{"formula": "WSeTe", "case": "nanosheet, two layers, turned 180°, Se over Te", "xc": "HSE06@PBE", "theoretical band gap [eV]": 1.32}
{"formula": "WMoSe2S2", "sg": "P3m1", "xc": "rev-vdW-DF2", "cell volume per atom [Å³ per atom]": 19.1}
{"formula": "Ba2Bi", "sg": "I4/mmm", "xc": "r²SCAN", "electronic DOS in a window of about ±0.4 eV centered on the Fermi energy [states/eV per atom]": 0.535}
{"formula": "ScSbSe2Te", "case": "sheet", "xc": "PBE+D3(BJ)", "remark": "doubtful", "electron affinity χ [eV]": 3.98}
{"formula": "Na2BiSbS3Te", "sg": "Cm", "case": "1 + 1 superlattice", "xc": "GGA-PBE", "formation energy [eV atom⁻¹]": -0.63}
{"formula": "CeYCu2Zn2P4", "sg": "Pc", "case": "2 + 2 superlattice", "xc": "PET-OMat-S (machine-learned potential)", "Hill-averaged shear modulus GH [GPa]": 39.10, "Hill-averaged Young's modulus [GPa]": 101.6, "Poisson's ratio (Voigt–Reuss–Hill average)": 0.299, "speed of sound (longitudinal, polycrystalline) [km s⁻¹]": 4.951, "isotropic aggregate VS [km s⁻¹]": 2.650, "θD from elastic constants [K]": 334.9}
{"formula": "molybdenum ditelluride", "case": "nanosheet", "xc": "rev-vdW-DF2", "electron affinity χ [eV]": 4.00}
{"formula": "BiSbSe2Te", "case": "nanosheet, two layers, parallel, Se over Sb", "xc": "HSEsol", "theoretical direct gap Eg,dir [eV]": 1.061}
{"formula": "SbNbC2", "case": "nanosheet, two layers, turned 180°, Sb over Sb", "xc": "PBE+D3(BJ)", "interlayer binding energy of the bilayer [J m⁻²]": 0.484}
{"formula": "ordered InSe0.5S0.5", "case": "nanosheet, two layers, parallel, S over a hollow", "xc": "r²SCAN+D3(BJ)", "interlayer binding energy of the bilayer [J m⁻²]": 0.250}
{"formula": "Gd2LaYO6", "sg": "P3m1", "case": "1 + 1 superlattice", "xc": "SevenNet-l3i5 (machine-learned potential)", "cell volume per atom [Å³ per atom]": 14.9}
{"formula": "Al3Ga3As2Sb4", "sg": "Pm", "case": "1 + 1 superlattice", "xc": "PET-OMat-S (machine-learned potential)", "cell volume per atom [Å³ per atom]": 28.0}
{"formula": "ordered WS0.5Se1.5", "sg": "P3m1", "xc": "GFN1-xTB (tight binding)", "hole effective mass mh* harmonically averaged over directions [mₑ]": 0.758}
{"formula": "BiSbTe3", "case": "sheet, two layers, parallel, Te over Sb", "xc": "r²SCAN+D4", "remark": "doubtful", "ionization potential (IP) [eV]": 4.88}
{"formula": "TiCrN2", "sg": "P4/nmm", "case": "2 + 2 superlattice", "xc": "GGA-PBEsol", "remark": "not the ground state", "ρ [g/cc]": 5.970, "nearest-neighbor distance averaged over all atoms [Å]": 2.031, "cell parameter a [Å]": 2.937, "cell parameter along the c axis [Å]": 8.248, "mean nearest-neighbour (NN) distance of titanium for a coordination number of 6 [Å]": 2.085, "mean nearest-neighbour (NN) distance of chromium for a coordination number of 6 [Å]": 2.061}
{"formula": "Pd4SnPbGe2", "sg": "Pm", "case": "1 + 1 superlattice", "xc": "LAK", "electronic DOS in a window of about ±0.4 eV centered on the Fermi energy [states/eV per atom]": 0.276}
{"formula": "ScVAlAs", "sg": "Pmn2_1", "xc": "r²SCAN", "remark": "doubtful: it includes the strain energy of another functional's geometry", "formation energy [eV atom⁻¹]": -0.53}
{"formula": "TaNbTiCN2", "sg": "Pm", "case": "1 + 1 superlattice", "xc": "r²SCAN", "ρ [g/cc]": 8.853, "nearest-neighbor distance averaged over all atoms [Å]": 2.095, "cell parameter a [Å]": 5.113, "lattice parameter b [Å]": 2.890, "cell parameter along the c axis [Å]": 5.254, "β (conventional cell) [°]": 119.1}
{"formula": "rubidium tin bromide", "sg": "Pm-3m", "xc": "GGA-PBE", "formation energy [eV atom⁻¹]": -1.28}
{"formula": "YGaSc4N6", "sg": "P2/c", "case": "2 + 2 superlattice", "xc": "MACE-MPA-0 (machine-learned potential)", "Hill-averaged shear modulus GH [GPa]": 110.1, "Hill-averaged Young's modulus [GPa]": 272.9, "Poisson's ratio (Voigt–Reuss–Hill average)": 0.240, "speed of sound (longitudinal, polycrystalline) [km s⁻¹]": 8.063, "isotropic aggregate VS [km s⁻¹]": 4.718, "θD from elastic constants [K]": 683.7}
{"formula": "SnSTe", "case": "sheet, two layers, parallel, Te over S", "xc": "r²SCAN+rVV10", "remark": "doubtful", "WF [eV]": 5.71}
{"formula": "ordered Sn0.75Si0.125Ge0.125", "sg": "P-4m2", "case": "3 + 3 superlattice", "xc": "PET-MAD-S 1.6 (machine-learned potential)", "cell volume per atom [Å³ per atom]": 31.8}
{"formula": "CoPt2Cu3", "sg": "P3m1", "xc": "GGA-PBEsol", "magnetic moment [μB per atom]": 0.32}
{"formula": "HgZnSeTe", "sg": "P3m1", "xc": "PET-OMat-S+D3(BJ) (machine-learned potential)", "cell volume per atom [Å³ per atom]": 28.8}